Simulation summary

monoclinic HfO2 (space group P21/c), W on Hf's site next to a vacancy of Hf, net spin 0 μB at charge 0 and 1 μB at charge -1
functional: HISS
remark: one charge is never the lowest (negative U); this method missed its lab check
acceptor ionization energy (−1/0): 1.92 eV
(−1/0) charge transition level below the CBM: 4.65 eV

vapor-phase ligand metathesis of CrO2Cl2 with AlH(CH3)2 giving CrH(O)2Cl and Al(CH3)2Cl
functional: transition-state theory with Eckart tunneling on PW6B95-D3(BJ)//ωB97X-D3(BJ)
remark: not checked against measurements; one step's saddle wasn't found in DFT; overstated, as the saddle lies below the reactants
log₁₀ of the second-order rate constant (cm³ molecule⁻¹ s⁻¹) in the infinite-pressure limit at 100 °C: -12.3
log₁₀ of the second-order rate constant (cm³ molecule⁻¹ s⁻¹) in the infinite-pressure limit at 200 °C: -12.8
log₁₀ of the second-order rate constant (cm³ molecule⁻¹ s⁻¹) in the infinite-pressure limit at 300 °C: -13.1
log₁₀ of the second-order rate constant (cm³ molecule⁻¹ s⁻¹) in the infinite-pressure limit at 400 °C: -13.3

beta-Ga2O3 (010) (clean surface), surface Ga atom (bonded to 3 O, and to Zn of the adsorbate; 0.1 Å below the adsorbate-free surface's top heavy atom) beside reacted ZnEt2 (split into C2H5Zn (on Ga and O) and C2H5 (on Ga)), at a coverage of 0.73/nm²
functional: r2SCAN ΔSCF on r2SCAN+rVV10 geometries
remark: its lab check passed, but had no case like this; the surface is metastable, as it has a lower form; other products may be lower
binding energy offset of the gallium 2p3/2 photoemission peak from the substrate's own peak: 0.15 eV
initial-state Ga 2p3/2 chemical shift referenced to the substrate signal: 0.40 eV
screening component of the substrate-referenced gallium 2p3/2 binding-energy shift: -0.25 eV

NiCl2* + BH2* → NiCl* + BH2Cl* on Ni(111)
functional: harmonic transition-state theory on optB88-vdW//rev-vdW-DF2
remark: the same calculation in rev-vdW-DF2 missed its lab check on barriers; only an estimate, as no saddle converged
log10 of the forward rate constant in s⁻¹ at 200 °C, per site at unit coverages: 6.7
log10 of the forward rate constant in s⁻¹ at 300 °C, per site at unit coverages: 7.6
log10 of the forward rate constant in s⁻¹ at 400 °C, per site at unit coverages: 8.3
log₁₀(k_−1/s⁻¹), reverse step, per site with θ = 1 for each reacting adsorbate, T = 300 °C: 12.6

the reaction MoBr4(g) + 6 SiH2I2(g) → MoSi2(s) + SiBr4(g) + 3 SiI4(g) + 6 H2(g)
functional: r2SCAN+rVV10//rev-vdW-DF2
remark: this method missed its lab check, putting depositions too far uphill
reaction energy without zero-point or thermal corrections: -3.59 eV
reaction Gibbs energy at 200 °C with all gaseous species at partial pressures of 1 bar: -4.42 eV
reaction Gibbs energy at 300 °C with all gaseous species at partial pressures of 1 bar: -4.56 eV
reaction Gibbs energy at 400 °C with all gaseous species at partial pressures of 1 bar: -4.70 eV

cluster of 3 bismuth atoms on the molybdenum (110) surface with half a monolayer of oxygen ordered (2×1) in threefold hollow sites, lowest-energy flat-lying configuration
functional: r2SCAN+rVV10
r_min(Bi-Bi) within the cluster: 3.01 angstrom
shortest adsorbate–Mo(surface) distance: 2.79 angstrom
cluster charge by Bader (QTAIM) partitioning: 0.16 e
net Hirshfeld spin moment of the cluster: 0.0 Bohr magnetons
adhesion energy relative to the free cluster frozen in its supported geometry (positive = bound): 6.20 eV

amorphous phase of InGaZnO4 (3 K/ps quench), O atom (bonded to 2 In and 1 Ga; to 2 In, 1 Ga and 1 Zn without the defect; 3.45 Å from the defect) at interstitial H (charge +1; as a hydroxyl; nearest metals Zn at 2.3 Å, Zn at 2.4 Å, Zn at 2.5 Å, Ga at 2.6 Å and In at 2.9 Å)
functional: r2SCAN
remark: such values missed their lab check; a learned potential made the glass; includes a lasting rearrangement of the glass
¹⁷O C_Q: -4.64 MHz
asymmetry parameter η of the electric field gradient tensor: 0.58

zinc-blende SiGe (space group F-43m), interstitial vanadium (V, which isn't a vacancy), an ordered alloy, charge +1, spin 2, about Td symmetry, nucleus: Si with 4 Ge at 2.40 Å, 6.06 Å from the atom with the most spin, mean of 12 alike
functional: HSE06
remark: the ground state is unsure; a mean over unlike nuclei or directions; the isotropic part lacks core polarization
Fermi-contact hyperfine coupling a for silicon-29: -1.77 MHz
axial spin-dipolar term b of the ²⁹Si A-tensor (A∥ = a_iso + 2b): -0.14 MHz

a-TiO2, reaction Ti-O + HBr → Ti-Br + H-O of one molecule with one Ti-O bond, site selected as typical, Ti–O distance 1.77 Å, first shell of 6 O for the attacked Ti and 2 Ti for the leaving O, Ti–O–Ti = 155°
functional: PBE0-D3(BJ) on r2SCAN+rVV10 geometries
remark: a learned potential made the glass; the molecule splits at another bond first; the attacked bond doesn't fully break
computed product-state energy gap of the cell at the Gamma point: 3.89 eV

interstitial H near the interface of SiO2 on relaxed Si0.75Ge0.25(001), 0.2 Å into the Si0.75Ge0.25 from interface 1, bonded to 2 Si at charge +1, bonded to 1 Si at charge -1
functional: HSE06
remark: one site in one model; a metastable level; this method missed its lab check; includes rebonding
optical (vertical) defect level for charge 0 → +1, referenced to the valence band edge of Si0.75Ge0.25: -0.10 eV
ionic relaxation energy in charge state +1 after a vertical transition from charge state 0: 0.99 eV
ΔQ (+1/0): 4.8 amu^½ Å

zirconium nitride (space group Fm-3m), uniaxial tension along [111] superimposed on a constant hydrostatic pressure of 8 GPa, other stress components relaxed, stress and strain relative to the hydrostatic state
functional: r2SCAN
remark: past the first instability in r2SCAN
enthalpy change ΔH at a tensile strain of 22.5%: 582.6 meV atom⁻¹
enthalpy change ΔH at a tensile strain of 25%: 710.2 meV atom⁻¹
enthalpy change ΔH at a tensile strain of 27.5%: 847.4 meV atom⁻¹
enthalpy change ΔH at a tensile strain of 30%: 993.3 meV atom⁻¹
enthalpy change ΔH at a tensile strain of 32.5%: 1146.9 meV atom⁻¹
enthalpy change ΔH at a tensile strain of 35%: 1307.4 meV atom⁻¹

beta-Si3N4 (space group P63/m), B on Si's site, neutral, 1 unpaired electron, 1e20 defects/cm³, averaged over directions
functional: HSE06 (partly with r2SCAN force constants) + T-matrix and Boltzmann transport
remark: the same calculation in r2SCAN missed its lab check; leaves out scattering by the defect's spin or reorientation; this method makes the pure crystal's conductivity far too high
κ_lat(200 K): 243 W m-1 K-1
κ_lat(400 K): 107 W m-1 K-1
κ_lat(600 K): 68.8 W m-1 K-1

the reaction CH3CH2I* → CH3CHI* + H* on Rh(111) precovered with 1.9 acac per nm², 1.57 nm² cell, acac: acetylacetonate
functional: optB88-vdW//rev-vdW-DF2
remark: the same calculation in rev-vdW-DF2 missed its lab check on clean surfaces' barriers
energy barrier for the surface reaction from the adsorbed initial state: 0.95 eV
reverse activation barrier from the separately adsorbed products: 0.82 eV

carbon (space group Fd-3m), zinc at a substitutional site, charge 0, spin 1, about C2v symmetry, nucleus: Zn with 4 C at 1.78 to 1.84 Å, part of the defect, 1.84 Å from the atom with the most spin
functional: PBEsol on HSE06 geometries
remark: the isotropic part lacks core polarization
⁶⁷Zn Fermi contact parameter a: -12.6 MHz
b(⁶⁷Zn) (hyperfine convention A∥ = a + 2b): -10.8 MHz

P substituting for Cu at the coincidence interface of Al-terminated θ-CuAl2(001) with Ta-terminated WC-type TaN(0001), one solute atom per 1.08 nm², matched at 3:15 surface cells, rotated by 15°, TaN strained by 0.1% and -3.7%
functional: RPBE
remark: the same calculation in r2SCAN missed its lab check; an idealized interface, with no sites tried inside the TaN; the fracture surfaces are metastable; a lower, rearranged form isn't counted; may depend strongly on the coverage; the conductor would break within itself first
Δ(2γ_int) per solute atom in the Rice-Wang model, solute on the CuAl2 fracture surface (negative = embrittling): -0.77 eV

bare amorphous Al2O3, surface Al atom (bonded to 5 O, and to F of the adsorbate; 0.9 Å below the adsorbate-free surface's top heavy atom) beside reacted WF6 (split into F5W (on Al and O) and F (on Al)), coverage 0.90 per nm²
functional: r2SCAN on r2SCAN+rVV10 geometries
remark: one small patch, and a learned potential made the glass; other products may be lower
Bader charge on Al in the ground state: 2.52 e
QTAIM charge of Al in the presence of the core hole, including the hole's charge: 3.00 e

surface step Ni(CH2CHCH2)2(ads) → Ni(CH2CHCH2)(ads) + CH2CHCH2(ads) on Ni/Si-terminated NiSi(111) with a preadsorbed N(CH3)2 coverage of 2.6 nm⁻², in-plane cell area 1.16 nm²
functional: rev-vdW-DF2
remark: this method missed its lab check on clean surfaces' barriers; the layer rearranges into a higher form than its reference, and a lower one may exist; no saddle was found on the path; it binds differently on the clean surface
peak energy shift ΔE_peak vs. the clean surface (proposed path, gas-referenced energies): 1.36 eV

BN (space group F-43m), Si on B's site, charge 0, spin 1/2, about C3v symmetry, nucleus: Si with 4 N at 1.68 to 1.69 Å, part of the defect and with the most spin
functional: PBEsol on HSE06 geometries
remark: this charge is never the stable one; the cell is far too small for this state
Voronoi atomic spin population ρ: 0.037 electrons

Sb substituting for Si at the coincidence interface of Si-terminated NiSi2(111) with Si-terminated 3C-SiC(111), one solute atom per 1.13 nm², matched at 9:13 surface cells, rotated by 13.9°, SiC strained by 2.9% and 2.9%
functional: r2SCAN
remark: this method missed its lab check; an idealized interface, with no sites tried inside the SiC; the conductor would break within itself first
Δ(2γ_int) per solute atom in the Rice-Wang model, solute on the NiSi2 fracture surface (negative = embrittling): -1.65 eV
solute-induced change in the work of separation per unit area, with the solute left on the NiSi2 fracture surface: -0.23 J/m2

a-LaAlO3, reaction Al-O + H2 → Al-H + H-O of one molecule with one Al-O bond, at one typical 1.76 Å bond of the attacked AlO4 unit, leaving O shared by 2 Al and 1 La, its other bonds at 113° and 125° to this one
functional: transition-state theory on r2SCAN+rVV10
remark: not checked against measurements; a learned potential made the glass; other bonds change too; the search is unsure in glasses with a metal; includes the molecule's move from another atom, where it may react more easily; the attacked bond doesn't fully break; no tunnelling or back reaction
intrinsic rate constant at 400 °C with the molecule in place at the bond (log10 of the value in s⁻¹): 4.1
intrinsic rate constant at 900 °C with the molecule in place at the bond (log10 of the value in s⁻¹): 7.9

amorphous oxide with a metal composition of In:Ga:Zn = 2:3:1, O atom (neighbours Zn at 2.06 Å (which has 5 O), In at 2.14 Å (5 O), In at 2.17 Å (6 O), In at 2.30 Å (6 O)), undefected host, quenched structure no. 8, broadening width 1 eV, energies corrected to reproduce the experimental peak in ZnO
functional: r2SCAN with a full core hole
remark: such values missed their lab check; a learned potential made the glass
leading-edge position of the O K-edge XAS at σ_abs = 0.25 Mb: 531.78 eV
E_centroid (O K-edge XAS, 528–548 eV): 538.09 eV
E_peak (O K-edge XAS, peak 1 of 3): 533.5 eV
absorption peak position E_peak at the O K edge (peak 2 of 3): 538.8 eV
energy position of peak 3 of 3 in the O K-edge absorption spectrum: 542.4 eV

non-crystalline In-Zn oxide of metal composition In:Zn = 2:1, In atom (bonded to 5 O and 1 H; to 6 O without the defect; 1.91 Å from the defect) at an O vacancy holding one H (charge -1; as H on metal; the missing O was bonded to 3 In; nearest metals In at 1.8 Å, In at 2.0 Å, In at 3.0 Å, In at 3.5 Å and Zn at 3.5 Å)
functional: HSE06 on r2SCAN geometries
remark: such values missed their lab check, which had only other elements; a learned potential made the glass; it may ionize in a larger cell; metals trap two of the electrons, and in HSE06 such forms are almost never as stable as charge +1; includes a lasting rearrangement of the glass
quadrupole coupling constant C_Q of ¹¹⁵In: -154 MHz

an extra N atom in amorphous Ru72B28, in one cell, at the most stable site, with nearby atoms Ru 1.95, Ru 1.99, Ru 1.99, Ru 2.02, Ru 2.15 Å away, without zero-point energy
functional: RPBE on rescaled r2SCAN geometries
remark: not checked against measurements; a most stable site has a host atom moved to another place, and a lower one may have been missed; a learned potential made the glass
solution energy E_sol at the lowest-energy site (per atom, referenced to N2 gas): 0.61 eV

non-crystalline In-Ga oxide of metal composition In:Ga = 1:2, O atom (bonded to 3 Ga; 2.59 Å from the defect) at an O vacancy with one H 3.4 Å away (charge +1; as H on metal; the missing O was bonded to 1 In and 3 Ga; the metals nearest to the vacant site are Ga at 1.8 Å, Ga at 2.0 Å, Ga at 2.2 Å, In at 2.7 Å and Ga at 3.3 Å)
functional: r2SCAN
remark: not checked against measurements; a learned potential made the glass; without the cell's charged background, about 0.2 eV higher per unit of positive charge; with the core hole its sign may differ
O 1s XPS binding energy shift (initial-state approximation) referenced to the mean of all O sites in the defect-free film: -0.12 eV
O 1s binding energy shift in the initial-state approximation, relative to the same atom without the defect: -0.21 eV

oxygen interstitial near the heterointerface of an amorphous Al2O3 film on amorphous InGaZn4O7, depth of 4.4 Å in amorphous Al2O3 from interface 1, 3 Al neighbor(s) in charge state +2, 4 Al neighbor(s) in charge state -2
functional: TASK
remark: one site in one model; one charge is only metastable; the glass itself may hold the carrier; the defect moves or rebonds away from this site; its depth differs with its charge; the same calculation in HSE06 missed its lab check
(+1/0) charge transition level above the a-InGaZn4O7 VBM: -0.15 eV

outdiffusion of atomic nitrogen at the silicon/titanium-terminated TiSi(210) surface, axes b < c < a, 1.0 N atoms/nm², from its most stable site up to 2.15 Å deep to that on the surface
functional: BEEF-vdW + harmonic transition-state theory on rescaled rev-vdW-DF2 geometries and vibrations
remark: not checked against measurements; a lower route may have been missed
log₁₀[k(200 °C)/s⁻¹]: 5.9
log₁₀[k(300 °C)/s⁻¹]: 7.1
log₁₀[k(400 °C)/s⁻¹]: 8.0

gas-phase dissociation Mo(CO)5(SMe2) → Mo(CO)4(SMe2) + CO
functional: ωB97M-V//ωB97X-D3(BJ)
remark: not checked against measurements
BDE at 0 K: 1.47 eV

aqueous oxidation of the Si-P bond of SiH2(OH)-PH2 (a cluster model of phosphorus-doped silicon) by H2SO5, 3 extra waters included explicitly, relative to the preassociated etchant at 1 M, multistep oxidation path
functional: ωB97M-V/C-PCM//B3LYP-D4
remark: this method missed its lab check
reactant-complex free energy at 25 °C, referenced to the free reactants: 19.7 kJ mol⁻¹
Gibbs energy of the first transition state relative to the separated reactants (P-O forms, O-O breaks and H transfer, 25 °C): 88.0 kJ/mol
Gibbs energy of the first intermediate relative to the separated reactants (with the bond whole after the oxidant has split, 25 °C): -316.7 kJ/mol
Gibbs energy of the second intermediate relative to the separated reactants (with the bond whole after the oxidant has split, 25 °C): -328.7 kJ/mol
ΔG(TS3) vs. separated reactants (Si–O formation, H transfer, 25 °C): -320.2 kJ mol⁻¹
Gibbs energy of the third intermediate relative to the separated reactants (adduct after the oxidant has split, 25 °C): -346.4 kJ/mol

bilayer of GaSe-type Ga2SeTe (Se-Ga-Ga-Te from the bottom) on ZrSe2 in AbC CaaC stacking, stacking sequence read from the bottom up, capital letters denote anions, lattice-matched by strain
functional: r2SCAN+rVV10
remark: not checked against measurements
energy relative to AbC AbbA stacking: 82.32 meV per unit cell
interlayer spacing d (between the facing atomic planes): 3.820 angstrom
change in electrostatic potential from the bottom vacuum to the top vacuum: 464.5 mV

zb-GaN:Li,Si with Li on 12.5% and Si on 25% of cation sites, unstressed, disorder represented by a single Ga30Si12Li6N48 quasirandom cell
functional: HSE06 on r2SCAN+rVV10 geometries
remark: not checked against measurements
valence-band maximum relative to that of the wurtzite phase, aligned at the anions: 0.46 eV
E_CBM − E_CBM(wurtzite), aligned at the anions: -0.05 eV

monoclinic ZrO2 (space group P21/c), Ca on Zr's site next to Ge on Zr's site, charge -2, atom: Ca with 7 O at 2.22 to 2.48 Å, part of the defect
functional: r2SCAN ΔSCF
remark: such values missed their lab check, which had only other elements
ΔEB(Ca 2p) relative to Ca_Zr (q = -2): 0.34 eV
initial-state contribution to the Ca 2p core-level shift relative to substitutional Ca on the Zr site in charge state -2: 0.33 eV
core-hole screening contribution to the Ca 2p binding-energy shift with respect to substitutional Ca_Zr with charge -2: 0.01 eV

reaction HF* → F* + H* on Si-terminated MnP-type RhSi(011) (axes b < a < c) precovered with 10.1 F per nm², in-plane cell area 1.58 nm²
functional: r2SCAN+rVV10//rev-vdW-DF2
remark: the same calculation in rev-vdW-DF2 missed its lab check on clean surfaces' barriers; the layer has a lower arrangement that the search missed; the surface itself rearranges; counts from the reactant's rearranged layer; the top may be too high, as its layer is in a higher form than the reactant's; may include a further rebuilding of the surface; any barrier to entering the layer is left out
ETS relative to the gas-phase reactant: -0.01 eV